Au₂Ag₃Pd₃ in Pmmm was studied in r²SCAN, where its states at the Fermi level equals 0.32 per eV per atom.
Ag3PtCl2F6 in C2/m was studied in r²SCAN, where its states at the Fermi level equals 0.48 per eV per atom.
Zn₅Ni₆Y₃ in Immm was studied in r²SCAN, where its states at the Fermi level equals 0.62 per eV per atom.
Within r2SCAN+rVV10, Ta₂SeS₃ in P6̄m2 is found to have a states at the Fermi level of 0.47 per eV per atom.
VZn2In in P4/mmm was studied in r²SCAN, where its states at the Fermi level equals 0.33 per eV per atom.
Within r²SCAN, Al₂Rh₄MnCr in P4/mmm is found to have a states at the Fermi level of 0.34 per eV per atom.
Within r²SCAN, Ta₃MnCa₃N₈ in R3̄m is found to have a states at the Fermi level of 0.17 per eV per atom.
Zr3Pd4 in R-3 was studied in r²SCAN, where its states at the Fermi level equals 0.55 per eV per atom.
Bi₃AuZr₅ in P6₃/mcm was studied in r²SCAN, where its states at the Fermi level equals 0.40 per eV per atom.
Within r²SCAN, ScPd2AgAl2 in P-3m1 is found to have a states at the Fermi level of 0.41 per eV per atom.
AlZnAu₄Mg₂ in R3̄m was studied in r²SCAN, where its states at the Fermi level equals 0.26 per eV per atom.
Within r²SCAN, Ni6SbSe2 in I4mm is found to have a states at the Fermi level of 0.60 per eV per atom.
Within r²SCAN, Pd₆Fe₂Sb in Fmmm is found to have a states at the Fermi level of 0.39 per eV per atom.
Within r²SCAN, Ni₂La₃Si₂N₃ in I4/mmm is found to have a states at the Fermi level of 0.37 per eV per atom.
Within r²SCAN, Zn₇MgBa₃ in Cmcm is found to have a states at the Fermi level of 0.80 per eV per atom.
Ga₂Ag₁₅Ba₂ in R3̄m was studied in r²SCAN, where its states at the Fermi level equals 0.40 per eV per atom.